Simulation summary

[SG4] Ba2ZnBi2 [Ibam] (remark: doubtful: it includes the strain energy of another functional's geometry): ΔHf = -0.74 eV atom⁻¹
[DFT-PBEsol] La2AsTe [Pmmn]: ΔHf = -1.62 eV atom⁻¹